{"formula": "vacancy-ordered double perovskite rubidium hexabromotitanate(IV)", "case": "start: r²SCAN", "xc": "G0W0 from r2SCAN", "G0W0-corrected r2SCAN minimum direct band gap [eV]": 3.49, "smallest vertical gap minus band gap by single-shot GW on r2SCAN orbitals [eV]": 0.03}